First-principles data

W2Al3Ge (space group P1), (110) surface / DFT (r2SCAN) / surface formation energy: 1.93 J/m^2
Ge3Si13 (space group P1), (010) surface / DFT (r2SCAN) / surface formation energy: 1.53 J/m^2
Bi6O5F8 (space group P2_1/c, monoclinic) / DFT (r2SCAN) / shear modulus: 31 GPa / modulus of elasticity: 81 GPa
CaPbTeO6 (space group P312, trigonal) / hybrid DFT (HSE06) / calculated E_gap: 3.41 eV
Ag12Zn12In11RuSe36 (space group Cm, monoclinic) / r2SCAN+rVV10 / cell volume per atom: 25.5 Å^3/atom
Sb4Se3S3 (space group Pmc2_1, orthorhombic), Ni(Sb) / the study of a defect (r2SCAN+rVV10, along one configuration coordinate) / Huang–Rhys parameter S of the defect center: 54.5
CuMgGaTe3 (space group Cm, monoclinic) / r2SCAN+rVV10 / cell volume per atom: 29.0 Å^3/atom
CaY2NS2 (space group P-3m1) / DFT (r2SCAN) / shear modulus: 69 GPa / modulus of elasticity: 169 GPa
Ag8Cd4SnSi3Te8Se8 (space group C2, monoclinic) / r2SCAN+rVV10 / E_f: -0.29 eV/atom
HfTi3N (space group Pmn2_1, orthorhombic) / DFT (r2SCAN) / bulk modulus: 143 GPa
Ge2Te2Se (space group Fdd2, orthorhombic) / hybrid DFT (HSE06) / calculated E_gap: 2.06 eV
Ag2ZnSiS4 (space group Pc) / hybrid DFT (HSE06) / calculated E_gap: 2.96 eV [observed: band gap = 3.28 eV (monoclinic, direct)]
Al2SnO5 (space group Cmcm, orthorhombic) / hybrid DFT (HSE06) / net spin moment: 0.00 μB per atom
TlGeF3 (space group P1, triclinic) / r2SCAN+rVV10 / shear modulus: 6 GPa / modulus of elasticity: 15 GPa
Hf7Zr8OsO32 (space group P1, triclinic) / DFT (r2SCAN) (remark: the magnetic order is undecided) / maximum local moment m_max: 0.95 μB / spontaneous magnetization: 0.04 T / ferromagnetic stabilization energy relative to the lowest competing magnetic order: 0.0 meV per magnetic atom
Sc3AlC2 (space group P6_3/mmc, hexagonal), NSP calculation / DFT (r2SCAN) / cell volume per atom: 16.5 Å^3/atom
SrSiN2 (space group P21/c) / DD-r2SCANH with spin-orbit coupling / DD-r²SCANH direct–fundamental gap difference Eg,dir − Eg: 0.15 eV
Gd3InSi (space group Cmmm) / DFT (r2SCAN) / calculated density: 7.56 g cm⁻³ / energy relative to the most stable decomposition products: 37 meV atom⁻¹ / atomisation energy per atom: 4.45 eV/atom / density of states at the Fermi level: 0.66 per eV per atom
Ga2Ge2O7 (space group P2_1/c, monoclinic) / r2SCAN+rVV10 / net spin moment: 0.00 μB per atom
Zn2AlO2N (space group Cmc21), F on O's site / a hydrogen-like model (on r2SCAN+rVV10's band mass) (remark: a hydrogen-like estimate) / HSE06-calculated depth ΔE of the deepest defect level from the closer of Ec and Ev: 0.05 eV / dopant donor ionisation energy from the conduction-band edge calculated with HSE06: 0.05 eV
Mg2Zr5O12 (space group P1, triclinic) / DFT (r2SCAN) / cell volume per atom: 11.6 Å^3/atom
CuGa5O8 (space group F-43m, cubic), Ni(i) / DFT (r2SCAN) (remark: with the framework broken) / Eb of one added Ni atom: -3.02 eV
Fe3Ni3B2 (space group P2_1, monoclinic) / DFT (r2SCAN) / net spin moment: 1.04 μB per atom
ZrPdSn (space group F-43m, cubic) / r2SCANh / calculated smallest valence-to-conduction band separation at the same k-point: 1.68 eV / calculated band gap with SOC: 0.85 eV / calculated density: 8.24 g cm⁻³ / energy relative to the most stable decomposition products: -175 meV atom⁻¹ [observed: density = 8.32 g/cm³ (AgAsMg type, powder, X-ray density)]
PbTeSe3 (space group P2_1/c, monoclinic) / r2SCAN+rVV10 / shear modulus: 8 GPa / modulus of elasticity: 21 GPa
Mo3C2 (space group R-3c, rhombohedral), F(i) / DFT (PBEsol) / Eb of one added F atom: 0.43 eV / volume change on inserting one F atom: 5.7 Å³ / difference in total cell magnetic moment (with minus without one interstitial F atom): 0.00 μB
(101)-oriented Rh2TaGa surface (space group I4/mmm, tetragonal) / DFT (r2SCAN) / surface formation energy: 2.39 J/m^2
SrBi2O6 (space group P-31m, trigonal) / an optimally tuned hybrid with spin-orbit coupling / calculated E_gap: 3.30 eV [observed: optical gap = 1.93 eV (diffuse reflectance)]
MnIr4 (space group I4/m, tetragonal) / DFT (r2SCAN) / minimum anti-site pair energy: 0.32 eV
pyrochlore yttrium hafnate / DFT (r2SCAN) / depth of the in-gap state of the self-trapped hole: 1.84 eV / hole self-trapping energy: 0.587 eV
GaGeO3 (space group R-3, rhombohedral) / DFT (r2SCAN) / cell volume per atom: 9.7 Å^3/atom
(110)-oriented WMo7 surface (space group Im-3m, cubic) / DFT (r2SCAN) / surface formation energy: 3.09 J/m^2